DFT results

With PBEsol on HSE06 geometries, we obtain for Ta on Al's site in alpha-Al2O3 in R-3c (charge 0, spin 1, about C3 symmetry, nucleus: Al with 6 O at 1.84 to 2.00 Å, 3.5 Å from the atom with the most spin, mean of 3 alike) (remark: the isotropic part lacks core polarization) an isotropic ²⁷Al HFCC of 12.4 MHz and a b(²⁷Al) = (A∥ − A_iso)/2 of 0.81 MHz.
With HSE06, we obtain for the Zn_Al–Hf_Al pair in aluminum nitride (charge -1, spin 1/2, about Cs symmetry, nucleus: Al with 4 N at 1.87 to 1.90 Å, 5.28 Å from the atom with the most spin) (remark: rough, as it's sensitive to the k-mesh; the isotropic part lacks core polarization) an isotropic ²⁷Al HFCC of 20.0 MHz and a b(²⁷Al) = (A∥ − A_iso)/2 of 0.91 MHz.